DFT results

[HSE] CsRbK4Te2H2 (space group I4/mmm), -4.5% uniaxial strain along [110]: calculated smallest direct gap = 3.086 eV